Simulation summary

r²SCAN gives an O atom (bonded to 1 In, 1 Ga and 2 Zn; 3.53 Å from the defect) at an O vacancy holding one H (charge +1; as H on metal; the missing O was bonded to 1 In, 1 Ga and 1 Zn; nearest metals Ga at 2.0 Å, Zn at 2.0 Å, In at 2.5 Å, Zn at 3.2 Å and In at 3.4 Å) in am-InGaZnO4 (remark: not checked against measurements; a learned potential made the glass; without the cell's charged background, about 0.2 eV higher per unit of positive charge; with the core hole its sign may differ) an initial-state O 1s core-level shift (CLS) from the mean O binding energy in the defect-free film of 0.37 eV and an initial-state O 1s core-level binding energy shift relative to the same atom in the defect-free structure of 0.28 eV.